Simulation summary

amorphous Al2O3 with 7.2 F per nm², surface Al atom (bonded to F and 4 O, and to F of the adsorbate; 3.4 Å below the adsorbate-free surface's top heavy atom) beside reacted SiF4 (split into F3Si (on Al, F and O) and F (on Al)), coverage 0.90 per nm² by HSE06 ΔSCF on r²SCAN+rVV10 geometries (remark: its lab check passed, but had no case like this; one small patch, and a learned potential made the glass; the surface is metastable, as it has a lower form; its calibration, in a metal, may not carry over; other products may be lower) -> E_B(Al 2p3/2) (adsorbate-free surface E_vac = 0, calibrated to one experimental line) 81.65 eV